DFT results

Pt2Mo-type VNi$_2$ (Immm) (-0.5% biaxial strain parallel to (100)) was studied in MEAM (force field) (remark: doubtful: it relaxed to a cell whose proportions differ from the given one's by over 8%), where its energy relative to the unstrained cell equals 0.767 meV/atom and its mean in-plane stress, positive in tension equals -2.020 GPa. Within MACE-MPA-0 (machine-learned potential), CsPt$_2$S$_3$ (R$\bar{3}$m) is found to have a shear modulus (Hill average) of 15.75 GPa, a Young's modulus (Hill average) of 40.96 GPa, an elastic constant C11 of 76.61 GPa, an elastic constant C12 of 23.73 GPa, an elastic constant C13 of 17.59 GPa and an elastic constant C33 of 46.77 GPa. RuSbAs (Pmn2$_1$) (-2% biaxial strain parallel to (010)) was studied in DFT (PBE), where its energy relative to the unstrained cell equals 15.15 meV/atom and its mean in-plane stress, positive in tension equals -6.346 GPa. Ga$_6$AlAs$_6$Sb (Cm) was studied in DFT (PBEsol), where its shortest distance from Al to its first shell of neighbours equals 2.451 Å and its longest distance from Al to its first shell of neighbours equals 2.604 Å.